HfZrSe2 (Pmma, orthorhombic)
functional: r2SCAN+rVV10
theoretical density: 8.96 g/cm^3
energy relative to competing phases: 282 meV per atom
cohesive energy of the solid: 5.72 eV atom⁻¹
DOS at EF: 0.17 per eV per atom

GdCu3O3 (P2/c)
functional: r2SCAN+rVV10
remark: the magnetic order is undecided
maximum local magnetic moment: 6.85 Bohr magnetons
magnetization: 0.00 T
E(lowest non-FM order) − E(FM): -4 meV per magnetic atom

HgMoS2 (R3m, rhombohedral)
functional: HSE06
computed energy band gap: 0.12 eV

BiNbSb2Te6 (P-1, triclinic)
functional: r2SCAN+rVV10
formation enthalpy: -0.25 eV atom⁻¹

BiInNbTe5 (P3, trigonal)
functional: r2SCAN+rVV10
remark: the magnetic order is undecided
net spin moment: 0.06 μB/atom

Ni2ZrS4 (P2/m, monoclinic)
functional: r2SCAN+rVV10
maximum local magnetic moment: 1.27 Bohr magnetons
magnetization: 0.00 T
E(lowest non-FM order) − E(FM): -183 meV per magnetic atom

NiP (Pbca, orthorhombic), (001) slab
functional: PET-MAD, on structures that it relaxed and DFT didn't
remark: on (001), nearest to P
MLIP activation barrier Ea for H2 dissociation from the gas phase at MLIP-optimized geometries: 0.63 eV
ETS for H2 dissociation (relaxed and evaluated with an ML potential): 0.63 eV

2H-CrS2 (P63/mmc, hexagonal), (0001) slab
functional: r2SCAN
surface energy γ: 0.04 J m⁻²

HfMoFe4Ga2 (P4/mmm)
functional: r2SCAN
theoretical density: 9.72 g/cm^3
energy relative to competing phases: 149 meV per atom
cohesive energy of the solid: 4.63 eV atom⁻¹
DOS at EF: 0.45 per eV per atom

HfMoRu (P4mm)
functional: r2SCAN
net spin moment: 0.00 μB/atom

NiMoO3 (Cmcm, orthorhombic)
functional: r2SCAN+U
average volume per atom: 10.3 Å³ per atom

Zn3NiTe5 (Cmcm, orthorhombic)
functional: r2SCAN+rVV10
remark: the magnetic order is undecided
net spin moment: 0.04 μB/atom

Li3CaCuTe3 (R3m, rhombohedral)
functional: r2SCAN+rVV10
formation enthalpy: -1.12 eV atom⁻¹

GdRuO4 (Pca21, orthorhombic)
functional: HSE06
formation enthalpy: -1.98 eV atom⁻¹

Be3B2C (Pnma, orthorhombic)
functional: r2SCAN
theoretical density: 2.49 g/cm^3
energy relative to competing phases: 139 meV per atom
cohesive energy of the solid: 5.29 eV atom⁻¹

Fe11O16 (P-4m2, tetragonal)
functional: r2SCAN+U
theoretical density: 4.84 g/cm^3
energy relative to competing phases: 80 meV per atom
DOS at EF: 0.09 per eV per atom